Simulation summary

PrMg (Pm-3m) / DFT-r2SCAN / spectral reflectance R(λ) at 450 nm 55 % / spectral reflectance R(λ) at 550 nm 61 % / spectral reflectance R(λ) at 633 nm 62 % / spectral reflectance R(λ) at 650 nm 61 %